[LAK with a full core hole on r2SCAN geometries] amorphous InGaZnO4 of low density (5.53 g/cm³), O atom (neighbours Ga at 1.90 Å (which has 4 O), Ga at 1.95 Å (4 O), Zn at 2.09 Å (4 O), In at 2.31 Å (4 O); 2.86 Å from the defect) at an O vacancy (charge +2; the missing O was bonded to 1 In and 2 Ga; nearest metals In at 2.1 Å, Ga at 2.6 Å, Ga at 2.6 Å, In at 3.3 Å and Zn at 3.4 Å) (remark: such values missed their lab check; a learned potential made the glass): shift of the onset of the O K-edge absorption (relative to the same atom without the defect) = -0.19 eV, shift of the centroid of the O K-edge absorption (relative to the same atom without the defect) = 0.08 eV